Simulation summary

rock-salt SnSe (Fm-3m) by vdW-DF-cx → density 6.14 g/cm³, energy above competing phases 7 meV/atom, states at Fermi level 0.02 per eV per atom; vs experiment: SnSe (orthorhombic, Pnma): density 6.19 g/cm³
2H-S$_2$Ta (P6$_3$/mmc) by r2SCAN+rVV10 → energy given off on taking up O2 6.20 eV per molecule, mass that the first step takes up as O2 5.4 %
BiMg$_4$Pd$_3$ (R$\bar{3}$m) by DFT (r2SCAN) → volume 19.3 Å³/atom
BeCO$_3$ (Pna2$_1$) by DFT (r2SCAN) → volume 10.1 Å³/atom